Simulation summary

optPBE-vdW predicts that the (010) facet of zirconium chromium nitride Zr$_2$CrN$_3$ (Immm) (9.0-Å-thick slab) has a DOS within ~0.2 eV of E$_F$ of 0.298 states/eV per atom and a maximum spin magnetic moment on a single atom of 3.113 μ_B.
HSEsol predicts that the (100) surface of TiNi3Al4 (I4/mmm) (3.9 Å film) has a total magnetic moment per atom of 0.26 μB per atom.
HSE06 gives the SrAgTeF (100) surface (P4/nmm) (10.7-Å-thick slab) an average nearest-neighbor distance of 2.608 Å, a distance between the top and bottom atomic planes of the slab of 9.101 Å and a minimum interatomic distance of 2.333 Å.
HSE06 predicts that the GaAlS$_2$Se (010) surface (Cm) (11.2-Å-thick slab) has a γ$_{surf}$ of 0.34 J/m².
HSE03 predicts that the (100) facet of Cu-In compound Cu$_8$In (I4/mmm) (15.5-Å-thick slab) has a calculated band gap of 0.00 eV.
HSE06 gives the Sr-Pt-Au-Al compound Sr$_2$PtAuAl$_{12}$ (I4/mmm) an E$_{form}$ of -0.45 eV atom⁻¹.
HSE06 gives the (100) facet of Mg-W-Rh compound Mg$_3$WRh$_4$ (I4/mmm) (4.3-Å-thick slab) (remark: doubtful) a DOS within ~0.2 eV of E$_F$ of 0.341 states/eV per atom.
LDA gives the InAl$_3$As$_3$Sb (11$\bar{2}$0) surface (P3m1) (8.3-Å-thick slab) an EA of 3.86 eV.